crystal & system & theory & remark & ¹⁷O quadrupole coupling constant (C_Q) [MHz] & quadrupolar asymmetry \\
\hline
low-density amorphous InGaZnO$_{4}$ (4.75 g/cm³) & O atom (bonded to 1 Ga and 2 Zn; 3.88 Å from the defect) at an O vacancy holding one H (charge +1; as H on metal; the missing O was bonded to 2 In and 1 Ga; nearest metals Ga at 1.8 Å, In at 2.3 Å, In at 2.7 Å, Zn at 3.2 Å and In at 3.5 Å) & r²SCAN & such values missed their lab check; a learned potential made the glass & 3.74 & 0.28 \\